SnSiO4 in Cmmm, (010) surface, 13.0 Å film
functional: DFT-PBEsol
calculated band gap: 1.4 eV

O5 Si1 Zn3 in P4/nmm
functional: DFT-r2SCAN
calculated band gap: 2.3 eV

rock-salt BaSe, (001) face, 13.1 Å slab
functional: HSE06@PBE
calculated band gap: 2.7 eV
observed: bulk BaSe (NaCl type, Fm-3m): band gap 3.42 eV (single crystal, 2 K, indirect, X conduction band to Γ valence band)

Al2AsPO8 in I-4
functional: DFT-PBEsol
calculated band gap: 4.7 eV